First-principles data

the gas-phase reaction Ni(CO)3(CNMe) → Ni(CO)3 + CNMe, CNMe: methyl isocyanide by a collision-limit estimate on r2SCAN-D4//PBE0-D3(BJ) (remark: not checked against measurements) -> log10(k∞,max/s⁻¹) at 200 °C 0.9, log10(k∞,max/s⁻¹) at 300 °C 3.8, log10(k∞,max/s⁻¹) at 400 °C 5.8